Calculated properties

According to DD-r2SCAN, the vacancy-vacancy pair (Va_Zn–Va_Zn) in ZnTe (zinc telluride) (space group F-43m) (lowest-energy configuration for each charge state) (remark: the pair may not be bound; not checked against measurements) has a (3-/4-) CTL above the VBM of 1.84 eV, a pressure derivative of the (-3/-4) level position above the valence-band maximum of 15 meV/GPa and a d[E_C − ε(-3/-4)]/dP of 90 meV/GPa.

According to HSE06, 2H-WS₂ (monolayer, free-standing), defect: CF_S (remark: such values missed their lab check) has a (0/1-) CTL above the VBM of 0.66 eV, a (0/1-) CTL below the CBM of 1.70 eV and an ε(0/-1) − E_vac of -5.45 eV.

According to DD-r2SCAN, the O-O pair (Oᵢ–Oᵢ) in β-silicon nitride (total spin moment of 0 μB in the 0 charge state and 1 μB in the -1 charge state, with a metastable structure in the 0 charge state) has a (0/1-) CTL above the VBM of 2.16 eV and a (0/1-) CTL below the CBM of 4.80 eV.

At the HSE06 level, a Na dopant on a Si site (Na_Si) in zircon-type ZrSiO₄ (remark: the host's gap may be too narrow) shows a (1+/0) CTL above the VBM of 1.65 eV and a (1+/0) CTL below the CBM of 4.81 eV.

At the HSE06 level, a Mo interstitial (Moᵢ) in ordered Mg₀.₇₅Cd₀.₂₅Te (space group P-43m) (chemically ordered alloy) (remark: a lower state may be missing; spin-orbit coupling matters here, and is left out; less sure for a partly filled d or f shell; the host's gap may be too narrow; this method missed its lab check) shows a (3+/2+) CTL above the VBM of 0.35 eV, a (3+/2+) CTL below the CBM of 2.40 eV, a (2+/1+) CTL above the VBM of 0.89 eV, a (2+/1+) CTL below the CBM of 1.87 eV, a (1+/0) CTL above the VBM of 2.20 eV and a (1+/0) CTL below the CBM of 0.55 eV.

At the HSE06 level, As on Si's site next to interstitial H in 4H-SiC (space group P63mc) (on the quasi-cubic site of Si, net spin 1 μB at charge +1 and 0 μB at charge 0, in a metastable form at charge 0) (remark: one charge is never the lowest (negative U)) shows a (1+/0) CTL above the VBM of 1.32 eV and a (1+/0) CTL below the CBM of 1.82 eV.

According to DD-RSH-CAM, a Rh dopant on an Y site (Rh_Y) in YAG (yttrium aluminum garnet) (remark: less sure for a partly filled d or f shell; the carriers may be the host's own; a charge may not be stable; the host's gap may be too wide) has a (2-/3-) CTL above the VBM of 7.50 eV and a (2-/3-) CTL below the CBM of 0.58 eV.

According to DD-PBE0 on r2SCAN geometries, aluminum interstitial in amorphous Ge₂As₃Se₅ (mean over the most stable site of each cell) (remark: not checked against measurements; a learned potential made the glass; the guest binds to a flaw of the glass in some cells; a charge between them is left out, as it didn't stay on the guest) has a (3+/1+) CTL above the VBM of 0.13 eV.

At the r2SCAN+rVV10 + SOC level, Fe_Zr in free-standing monolayer 1T-ZrS₂ (remark: one charge is never the lowest in HSE06 (negative U); such values missed their lab check) shows a (1+/0) CTL above the VBM of 0.10 eV, a (1+/0) CTL below the CBM of 1.39 eV, an ε(+1/0) − E_vac of -6.66 eV, a (0/1-) CTL above the VBM of 0.53 eV, a (0/1-) CTL below the CBM of 0.96 eV and an ε(0/-1) − E_vac of -6.22 eV.

According to DD-RSH-CAM, vanadium (V, which isn't a vacancy) on B's site in Al7BN8 (space group Cm) (an ordered alloy) (remark: less sure for a partly filled d or f shell; this method missed its lab check) has a (2+/1+) CTL above the VBM of 1.10 eV, a (2+/1+) CTL below the CBM of 4.79 eV, a (1+/0) CTL above the VBM of 1.92 eV, a (1+/0) CTL below the CBM of 3.98 eV, a (0/1-) CTL above the VBM of 4.50 eV and a (0/1-) CTL below the CBM of 1.39 eV.

According to r2SCAN, a Re dopant on an Al site (Re_Al) in α-aluminum oxide (space group R-3c) (spin-polarized, total moment 1 μB at charge state -1 and 0 μB at charge state -2) (remark: this method missed its lab check) has a (1-/2-) CTL above the VBM of 6.33 eV and a (1-/2-) CTL below the CBM of 0.82 eV.

According to DD-RSH-CAM + a hydrogenic model with r2SCAN's band mass, P on Pb's site in rock-salt PbSe (space group Fm-3m) (remark: spin-orbit coupling matters here, and is left out; this method missed its lab check) has a (1+/0) CTL above the VBM of 0.54 eV and a (1+/0) CTL below the CBM of 0.00 eV.